cubic Al5 Bi3 O12 (Ia-3d), Pb_Bi center, in the growth that favours it most
functional: r²SCAN with HSE06 band edges
formation energy with the Fermi level at midgap: -0.13 eV